- monoclinic HfO2 in P21/c, Ti on Hf's site next to interstitial N, charge 0, spin 1/2, about C1 symmetry, nucleus: Hf with 7 O at 2.05 to 2.54 Å and 1 N at 2.45 Å, 2.45 Å from the atom with the most spin: DD-PBE0 on HSE06 geometries (remark: this charge is never the stable one) net spin on the atom (in its Voronoi cell) 0.017 electrons
- CH3CH2C(ads) on Ni2Al3(10-11) with Al termination: rev-vdW-DF2 net Bader charge on the adsorbate -2.27 e, work function change on adsorption (one adsorbate per 1.21 nm²) -0.17 eV, highest harmonic wavenumber of the adsorbate 2990 cm-1
- 4H-silicon carbide, chlorine–nitrogen complex (Cl_C–N_C), 4H polytype, charge +1, spin 1/2, on the hexagonal site of C and the hexagonal site of C, about C1 symmetry, nucleus: Si with 3 C at 1.83 Å, 1 Cl at 2.43 Å and 2 Si at 2.64 Å, with the most spin: r2SCAN on HSE06 geometries net spin on the atom (in its Voronoi cell) 0.308 electrons
- beta-gallium oxide, calcium–chlorine complex (Ca_Ga–Cl_O), charge +1, spin 1/2, on the O site with 3 Ga at a mean 1.91 Å and the Ga site with 6 O at a mean 2.00 Å, about C1 symmetry, nucleus: O with 2 Ga at 1.91 to 2.07 Å and 1 Ca at 2.36 Å, with the most spin: DFT-HSE06 isotropic ¹⁷O hyperfine coupling a -52.1 MHz, axial ¹⁷O hyperfine coupling b (A∥ = a + 2b) -129 MHz, quadrupole coupling eQVzz/h of ¹⁷O -14.2 MHz, field-gradient asymmetry η 0.56, net spin on the atom (in its Voronoi cell) 0.873 electrons, net s spin on the atom (in its PAW sphere) 0.013 electrons
- α-cristobalite SiO2(101) surface with 4.9 single silanol groups per nm², band of the Si-O stretch of O bonded to Hf and Si (mixed with the Hf-O stretch of O bonded to Hf and Si; motion of the slab's own bonds; one mode per cell) at the reacting site after the step O-Hf(C5H5)(OH)2* + H2O → O-Hf(OH)3* + CpH (earlier: HfCp(NMe2)3 binds at O-H and loses NMe2 as HNMe2, then H2O replaces the grafted group's NMe2 with OH, releasing HNMe2 (twice)), computational cell 1.6 nm² in area: r2SCAN+rVV10 (remark: the product may have lower forms) mean length of the stretching bonds 1.604 Å, Cartesian force constant between the bond's two atoms (along the bond) 26.6 eV/Å², share of the named motion in the band 52 %
- HfSiO4 (hafnium silicate) in I41/amd, no. 141, silicon–vacancy complex (Si_Hf–V_Hf), charge 0, spin 1, about C1 symmetry, nucleus: O with 1 Si at 1.70 Å and 1 Hf at 2.38 Å, 3.08 Å from the atom with the most spin: r2SCAN on HSE06 geometries quadrupole coupling eQVzz/h of ¹⁷O -13.4 MHz, net spin on the atom (in its Voronoi cell) 0.807 electrons
- aqueous-phase [Sn(H2PO4)2(OH)2(H2O)2], octahedral, singlet, ligand bound by 2 phosphoryl O, protonated at phosphoryl O ×4; ligand, in any protonation state: phosphate: ωB97M-V/SMD//B3LYP-D4 with no outer waters HOMO energy -11.017 eV, LUMO energy (may be a diffuse state) 0.133 eV, continuum solvation energy -227.1 kJ/mol, dipole moment 20.61 D
- EtSH adsorbed on GaAs(100)-(2×2), ending in As dimers with one H each, 0.78 intact molecules per nm²: r2SCAN+rVV10 deformation energy of the surface 0.00 eV, deformation energy of the adsorbate 0.00 eV, interaction energy of the deformed adsorbate and surface -0.44 eV, nonlocal dispersion term of the adsorption energy -0.24 eV